Computed values

Q: What does DFT-r2SCAN give for an O atom (bonded to 3 In; 3.23 Å from the defect) at interstitial H (charge -1; as H on metal; nearest metals Ga at 1.7 Å, Ga at 1.9 Å, Ga at 2.8 Å, Ga at 2.9 Å and In at 3.3 Å) in amorphous 3:2:1 indium-gallium-zinc oxide (remark: not checked against measurements; a learned potential made the glass; usually not the lowest form at this charge; without the cell's charged background, about 0.2 eV higher per unit of positive charge; with the core hole its sign may differ)?
A: The initial-state O 1s core-level binding energy shift relative to the O average in the defect-free film is -0.16 eV and the initial-state O 1s core-level shift (CLS) from the same atom's binding energy in the pristine structure is -0.04 eV.

Task: estimate the optB88-vdW//rev-vdW-DF2 result for the reaction Rh(CH2CHCH2)(CH2CHCH)* → Rh(CH2CHCH2)* + CH2CHCH* on Al/Rh-terminated RhAl(110) precovered with 3.0 I per nm² (slab area 1.01 × 10⁻¹⁴ cm² per cell) (remark: this method puts whole depositions too far uphill).
Answer: ΔrE for separately adsorbed species 0.19 eV

Q: What does ωB97X-D3(BJ) give for the gas-phase protolysis TiCl4 + CH3C(O)OH → Ti(CH3C(O)O)Cl3 + HCl?
A: The reacting Ti-Cl bond length in reactant 1 is 2.16 angstrom, the Ti–Cl Mayer bond order in the first reactant (reacting bond) is 1.20, the q(Ti) (Hirshfeld, reactant 1) is 0.42 e, the length of the reacting H–O bond in the second reactant is 0.97 angstrom and the MBO of the reacting H–O bond in reactant 2 is 0.95.

Task: estimate the r2SCAN+rVV10 result for polar ZrO2 (Pca2_1, No. 29) with 12.5% Al occupancy of the cation positions, the dopants grouped on adjoining sites and 3.12% of the O positions left empty to compensate (fully relaxed Zr28Al4O62 supercell).
Answer: Bader charge of Al (average) 2.59 e, Bader charge of Zr (average) 2.69 e and Bader charge of O (average) -1.38 e